## RaGaAlSe4 (P4/nbm)
r2SCAN+rVV10 results
bulk modulus B0: 31 GPa